Ba3Mn2O7 in Imm2 | HSE | net magnetization: 0.50 Bohr magnetons per atom
Pb2BaTe3 in P-3m1, (0001) biaxial strain, ε∥ = +1%, ε⊥ = 0 | GW (G₀W₀@HSE06) | threshold energy for strong absorption (10 per micrometer): 2.476 eV | reflectance R at λ = 589 nm: 37.16 % | n(589 nm): 4.122 | 589 nm extinction coefficient: 0.041 | n(193 nm): 0.846 | 193 nm extinction coefficient: 1.288
CdCsSbP2 in C2/m | r2SCAN+D3(BJ) (remark: doubtful: it includes the strain energy of another functional's geometry) | ΔEf: -0.24 eV per atom
Au2Hf in I4/mmm, under 9 GPa | GGA-PBEsol | DOS within ~0.2 eV of EF: 0.448 states/eV per atom | avg. Fermi velocity vF: 2.992 10⁵ m/s